Calculated properties

[r2SCAN+rVV10] bare silicon (001) surface with a 2×1 reconstruction, gain peak (mostly the As-H stretch of AsH2 bonded to Si) in the infrared difference spectrum (after less before, reacting groups only, field normal to the surface, 20 cm-1 line width) of the step AsH3(g) → AsH2* + H* (at the two atoms of one dimer (bare Si and bare Ge)), 2.4 nm² cell (remark: the product may have lower forms): harmonic wavenumber = 2148 cm-1
[rev-vdW-DF2] OH-terminated amorphous SiO2 (4.1 OH nm⁻²), band of the scissor of CH2 bonded to two C (mixed with the antisymmetric deformation of CH3 bonded to C; one mode per cell) at the reacting site after the step O-H* + Si(nPr)Cl3 → O-Si(nPr)Cl2* + HCl, 1.5 nm² cell (remark: such values missed their lab check in r2SCAN+rVV10; one small patch, and a learned potential made the glass; the product may have lower forms): harmonic wavenumber = 1435 cm-1